First-principles data

Q: What does r2SCAN give for Zr2TaIn (P4/mmm, No. 123)?
A: The average Bader volume per Zr atom is 17.2 Å^3, the average Bader volume per Ta atom is 24.7 Å^3 and the average Bader volume per In atom is 26.2 Å^3.

Q: What does r2SCAN+U give for YCrTaO6 (P-31c, No. 163)?
A: The saturation magnetization is 0.21 T.

Task: estimate the r2SCAN result for Ca4IrIn (C2/c, No. 15).
Answer: bare Drude plasma energy 2.28 eV, unscreened plasma energy (minimum over polarisation directions) 2.10 eV, lowest plasmon frequency 10.54 eV, plasmonic quality factor −ε1/ε2 at 633 nm 0.64, opaque-surface solar absorptance α_sol 42 % and daylight transmission at 10 nm thickness 42 %

Q: What does r2SCAN give for Mg4In3Sn2 (P-1, No. 2)?
A: The ΔEf is -0.08 eV atom⁻¹.